According to r²SCAN+U, Cr-jarosite KCr<sub>3</sub>(SO<sub>4</sub>)<sub>2</sub>(OH)<sub>6</sub> has a 300 K effective density of valence-band states N<sub>V</sub> of 1.8e+20 cm⁻³, a spacing between the uppermost valence band and the next one of like spin of 0.27 eV and a splitting between the highest spin-up and highest spin-down valence states of 0.40 eV. According to r²SCAN+rVV10, Rb<sub>3</sub>BiNp<sub>2</sub>Se<sub>6</sub> (space group C2/m, #12) has a 300 K effective density of valence-band states N<sub>V</sub> of 1.3e+20 cm⁻³, a spacing between the uppermost valence band and the next one of like spin of 0.12 eV and a splitting between the highest spin-up and highest spin-down valence states of 1.59 eV.